Computed values

triclinic TiZrSe6 (P-1, No. 2) by HSE06+D3 → alloy formation enthalpy from the P21/m parent compounds ZrSe3 and TiSe3 9.842 meV per atom